{"formula": "otherwise H-covered Si(001)-2×1", "case": "band of the wag of AsH2 bonded to Ge (one mode per cell) at the reacting site after the step AsH3(g) → AsH2* + H* (at the two atoms of one dimer (bare Ge and bare Ge)), 2.4 nm² cell", "xc": "DFT (PBEsol)", "remark": "the product may have lower forms", "wave number (harmonic) [cm⁻¹]": 561}
{"formula": "a-SiO₂ terminated by OH at an areal density of 4.1 nm⁻²", "case": "band of the O-H stretch of hydrogen-bonded OH bonded to Si (the highest in wavenumber of 3 such; one mode per cell) at the reacting site before the step O-H* + HfCl4 → O-HfCl3* + HCl, 1.5 nm² cell", "xc": "DFT (PBEsol)", "remark": "such values missed their lab check in r2SCAN+rVV10; one small patch, and a learned potential made the glass", "wave number (harmonic) [cm⁻¹]": 3467}
{"formula": "β-Si3N4", "sg": "P63/m", "case": "Mg on Si's site, charge -1, Cs symmetry, local vibrational mode: the 3rd highest of 3, mostly of atoms other than the defect's Mg, in a phonon gap", "xc": "RPBE at r2SCAN's lattice", "remark": "its lab check passed, but had no case like this; may lie within the host's longitudinal optical band", "wave number within the harmonic approximation [cm⁻¹]": 763}
{"formula": "hydroxylated (001)-oriented monoclinic HfO₂ surface with 7.6 × 10¹⁴ bridging OH/cm²", "case": "band of the symmetric Si-C stretch of CH3 bonded to Si (one mode per cell) at the reacting site after the step O-H* + SiMe3(NMe2) → O-SiMe3* + HNMe2, 1.1 nm² cell", "xc": "DFT (PBEsol)", "remark": "such values missed their lab check in r2SCAN+rVV10; the product may have lower forms", "wave number (harmonic) [cm⁻¹]": 610}
{"formula": "gaseous PO2Cl⁻", "case": "doublet, anion of: chlorodioxophosphorus", "xc": "ωB97X-D3(BJ)", "harmonic frequency ω_1 (of 6 modes, lowest first) [cm⁻¹]": 244, "harmonic frequency ω_2 (of 6 modes, lowest first) [cm⁻¹]": 264, "harmonic frequency ω_3 (of 6 modes, lowest first) [cm⁻¹]": 435, "harmonic frequency ω_4 (of 6 modes, lowest first) [cm⁻¹]": 460, "harmonic frequency ω_5 (of 6 modes, lowest first) [cm⁻¹]": 1081, "harmonic frequency ω_6 (of 6 modes, lowest first) [cm⁻¹]": 1287}
{"formula": "α-Al₂O₃", "case": "interstitial hydrogen adjacent to interstitial hydrogen, charge +2, C1 symmetry, local vibrational mode: the 2nd highest of 6, mainly a stretch of O-H", "xc": "DFT (r2SCAN)", "remark": "rough, as the stretch pulls hard on its neighbours", "wave number within the harmonic approximation [cm⁻¹]": 3216, "harmonic wavenumber with deuterium substituted for both of the defect's hydrogen atoms [cm⁻¹]": 2343, "harmonic frequency ω with an O atom 0.99 Å away from the defect's H labeled as ¹⁸O instead of ¹⁶O [cm⁻¹]": 3206}